[r2SCAN] TcBe4Si (F-43m): bulk elastic modulus = 190 GPa
[r2SCAN] Mo6Ni6C (110) surface (Fd-3m, cubic), non-spin-polarized: γ_surf = 3.0 J/m2
[r2SCAN] Zn8Be24PdTe31 (11-20) surface (R3m, rhombohedral): γ_surf = 0.4 J/m2
[r2SCAN] YCrF6 (R-3, rhombohedral): formation energy from the elements = -3.8 eV atom⁻¹
[r²SCAN+rVV10] Y2MgTe4 (Pnma, orthorhombic): average volume per atom = 35 Å³ per atom
[r²SCAN+rVV10] ordered TlIn0.5Al0.5P2 (I-4, tetragonal): shear modulus = 34 GPa, elastic modulus = 88 GPa
[RPBE] CoTe2 (Pbcn), (111) surface, slab: large: RPBE-calculated hydrogen adsorption energy ΔE_H* = 0.07 eV
[r2SCAN] titanium dioxide (TiO2) (Pbcn, orthorhombic): bulk elastic modulus = 203 GPa; vs lab value: TiO2 (tetragonal): bulk modulus = 206 GPa (293 K, polycrystal average from single-crystal data)
[r2SCAN] disilicon dinitride oxide (Si2ON2) (Ima2, orthorhombic), (310) facet: γ_surf = 2.4 J/m2
[r2SCAN] HfCoRuGa (F-43m, cubic): net magnetic moment μ = 0.0 μB per atom
[HSE06] CsTi2O4F (Pna21, orthorhombic): average volume per atom = 17 Å³ per atom
[r2SCAN] o-MgB12C2: calculated density = 2.72 g cm⁻³, energy above the convex hull of competing phases = -37 meV/atom, atomization energy per atom = 6.28 eV atom⁻¹